| crystal | symmetry | system | method | theoretical band gap [eV] | experiment |
|---|---|---|---|---|---|
| CoVO4 | #30 | - | DFT-HSE06 | 2.28 | - |
| Bi2PtO2Br4 | C2/m | start: r²SCAN | GW (G0W0@r²SCAN) | 2.50 | - |
| Th2Pt2Sn | Cmmm | - | DFT-r2SCAN | 0.00 | - |
| TlBiPo2 | #166 | - | DFT-HSE06 | 0.11 | - |
| Sr2LuBiO6 | P21/c | - | DFT-HSE06 | 3.60 | - |
| PtGeI6 | R3 | - | DFT-HSE06 | 1.12 | - |
| K2AgAuCl6 | #14 | - | r²SCAN+rVV10 | 0.33 | - |
| CsCaSb | #129 | - | DFT-r2SCAN | 2.10 | - |
| β-B2O3 | #36 | - | QSGW | 13.49 | B2O3 (amorphous): optical gap = 7.2 eV (UV absorption edge) |
| SrCaAs | #139 | - | r²SCANh | 0.50 | - |
| Sr2FeGeO5 | #9 | - | r²SCAN+U | 0.50 | - |
| SrLuInBr6 | #163 | - | DFT-PBE | 3.47 | - |
| CuScSe2 | P3m1 | - | HSEsol | 1.51 | - |
| LuAlF6 | #225 | - | DFT-HSE06 | 9.48 | - |
| Cs2SnI3Br3 | #160 | - | DFT-HSE06 | 1.29 | Cs2SnI3Br3 (cubic, Fm-3m): band gap = 1.43 eV |
| Tl2SnSb2Te6 | #147 | - | r²SCAN+rVV10 | 0.11 | - |